Computed values

Task: estimate the hybrid DFT (HSE06) result for the (11-20) surface plane of MgScGaO<sub>4</sub> in R3m (d<sub>slab</sub> = 6.6 Å).
Answer: calculated band gap 4.7 eV

Task: estimate the hybrid DFT (HSE06) result for cubic zinc telluride.
Answer: calculated band gap 2.1 eV
Experimentally, it has a band gap of 2.3 eV (bulk).

Q: What does DFT (PBE) give for SrCdAs<sub>2</sub>O<sub>7</sub> in P-1?
A: The calculated band gap is 2.6 eV.

Q: What does GLLB-SC give for a sheet of Pt4SeS3Te4?
A: The calculated band gap is 1.3 eV.